Simulation summary

Compound, System, Method, Remark, Result
bare TiN(100), "Cl atom (bonded to Ti of the surface) of reacted ClF3 (split into Cl (on Ti) and 3 × F (on Ti)), coverage 0.86 per nm²", r²SCAN+rVV10, other products may be lower, Cl–Ti bond length to the surface 2.29 Å; vertical offset Δz from the highest non-H atom of the pre-adsorption surface 2.4 Å
pristine (101) facet of anatase TiO2, "Cl atom (bonded to Ti of the surface) of the adsorbed product of the step MoO2Cl2 → MoO2Cl* + Cl*, adsorbed at a surface density of 0.86 × 10¹⁴ per cm²", r²SCAN+rVV10, the product may have lower forms, Cl–Ti bond length to the surface 2.25 Å; vertical offset Δz from the highest non-H atom of the pre-adsorption surface 1.6 Å
clean (001)-oriented C54 TiSi2 surface, "Cl atom (in Cl3Ti; bonded to Ti, and to Ti of the surface; one of 3 alike) of reacted TiCl4 (split into Cl3Ti (on Si and Ti) and Cl (on Ti)), adsorbed at a surface density of 0.64 × 10¹⁴ per cm²", r²SCAN+rVV10, "the thin slab distorts; the surface is metastable, as it has a lower form; other products may be lower", interatomic distance between bonded Cl and Ti atoms 2.35 Å; Cl–Ti bond length to the surface 2.46 Å; vertical offset Δz from the highest non-H atom of the pre-adsorption surface 2.5 Å
bare Mo(110), "Cl atom (bonded to Ti, and to Mo of the surface; one of 2 alike) of intact adsorbed TiCl4, coverage 0.89 per nm²", r²SCAN+rVV10, "partly dissociated, with a bond stretched by over 18%; at best metastable, as a reacted form is lower", interatomic distance between bonded Cl and Ti atoms 2.38 Å; Cl–Mo bond length to the surface 2.55 Å; vertical offset Δz from the highest non-H atom of the pre-adsorption surface 2.7 Å
"Ru(0001), with a quarter layer of O in hcp hollows (2×2)", "Cl atom (bonded to Ti) of intact adsorbed TiCl4, coverage 0.99 per nm²", r²SCAN+rVV10, "partly dissociated, with a bond stretched by over 18%; at best metastable, as a reacted form is lower; a bond of the surface opens", interatomic distance between bonded Cl and Ti atoms 2.22 Å; vertical offset Δz from the highest non-H atom of the pre-adsorption surface 3.6 Å
am-Al2O3 with a surface OH concentration of 7.2 per nm², "Cl atom (bonded to Ti; one of 4 alike) of intact adsorbed TiCl4, adsorbed at a surface density of 0.90 × 10¹⁴ per cm²", r²SCAN+rVV10, "one small patch, and a learned potential made the glass; the surface is metastable, as it has a lower form", interatomic distance between bonded Cl and Ti atoms 2.31 Å; vertical offset Δz from the highest non-H atom of the pre-adsorption surface 0.1 Å
am-HfO2 with a surface OH concentration of 6.7 per nm², "Cl atom (bonded to Ti; accepting 3 H bonds from O; one of 3 alike) of intact adsorbed TiCl4, adsorbed at a surface density of 0.84 × 10¹⁴ per cm²", r²SCAN+rVV10, "one small patch, and a learned potential made the glass; a bond of the surface opens", interatomic distance between bonded Cl and Ti atoms 2.47 Å; shortest d(H···A) of the accepted O–H···A hydrogen bonds 2.15 Å; vertical offset Δz from the highest non-H atom of the pre-adsorption surface 0.2 Å
clean amorphous InGaZnO4, "Cl atom (bonded to Ti, and to Zn of the surface) of intact adsorbed TiCl4, adsorbed at a surface density of 0.86 × 10¹⁴ per cm²", r²SCAN+rVV10, "one small patch, and a learned potential made the glass", interatomic distance between bonded Cl and Ti atoms 2.47 Å; Cl–Zn bond length to the surface 2.27 Å; vertical offset Δz from the highest non-H atom of the pre-adsorption surface 0.6 Å